Calculations on BaCaNI in R3m with r2SCAN yield a shear modulus of 22 GPa and a Young's modulus of 57 GPa.